Calculated properties

When Ni3Sn2Sb in Cmcm is calculated with DFT (r2SCAN), the formation energy per atom is -0.24 eV per atom.